First-principles data

[r²SCAN+U] Co₂SrO₄ (Pmmn): mh* along a = 2.8 m₀, b-axis hole mass mh,b = 3.3 m₀, mh* along c = 4.7 m₀
[r2SCAN] IrY₆S₄ (Cmcm): total spin magnetization with SOC = 0.53 μB per formula unit
[r2SCAN] TaAsO₄ (P1̄): O 2p orbital occupancy per atom = 4.9, barycentre of the filled part of the O 2p band referenced to the valence band edge Ev = -3.38 eV
[r2SCAN] Y2Ag2Zn3 (C2/m) (remark: metallic, and in good metals electrons carry most of the heat): ratio of bulk modulus to shear modulus = 2.51, vl = 4.17 km s⁻¹, shear-wave speed cs = 2.13 km s⁻¹, mean sound velocity vm = 2.39 km s⁻¹, Debye temperature = 263 K, minimal lattice thermal conductivity (k_min) = 0.64 W m⁻¹ K⁻¹
[r²SCAN+rVV10] In₂MgAgTe₄ (Fmm2): electric field gradient Vzz at Ag = 2.10 ×10²¹ V/m², quadrupole asymmetry parameter for silver = 0.52, electric field gradient Vzz at Mg = 0.47 ×10²¹ V/m², quadrupole asymmetry parameter for magnesium = 0.22, Mg quadrupolar coupling magnitude = 2.25 MHz, highest ν_NQR(Mg) = 0.670 MHz
[r²SCAN+rVV10 shifted to the HSE06 gap] AlInTe₂ (I4̄2d): long-wavelength limit of the optical refractive index n∞ = 3.20, electronic contribution to the dielectric constant = 10.2, n at 589 nm = 4.16, zero-frequency electronic birefringence Δn(0) = 0.541, double refraction for 589 nm light = 0.889, E_onset (direct absorption, α = 1/μm) = 1.97 eV
[r²SCAN+U] Mn₃Fe₂SnP₆O₂₄ (P1): elastic shear modulus = 54.3 GPa, Young's modulus = 144 GPa, Poisson ratio = 0.32, ρ = 3.66 g/cm³, K = 135 GPa, AU = 0.14
[r2SCAN] TiVP2 (P-3m1): mean Bader effective charge QB of Ti = 1.52 e, mean Bader effective charge QB of V = 1.25 e, mean Bader effective charge QB of P = -1.38 e
[r2SCAN] PdW₃B₃ (Cmcm): imaginary part of the interband dielectric function at 0.5 eV = 40, imaginary part of the interband dielectric function at 0.75 eV = 48, imaginary part of the interband dielectric function at 1 eV = 47, imaginary part of the interband dielectric function at 1.25 eV = 33, imaginary part of the interband dielectric function at 1.5 eV = 31, imaginary part of the interband dielectric function at 2 eV = 25
[r²SCAN+rVV10 shifted to the HSE06 gap] CaNaK₂Br₅ (Cmc2₁): n (E ∥ a, λ = 589 nm) = 1.71, refractive index n along [010] at λ = 589 nm = 1.72, refractive index for 589 nm light polarised parallel to the c-axis = 1.71
[r²SCAN+rVV10] La₂GeS₅ (P2₁/c): 46 component of the elastic stiffness tensor in Voigt notation = -4.7 GPa
[r²SCAN+U] CrZnF₅ (P2₁/c): formation energy from the elements = -2.81 eV/atom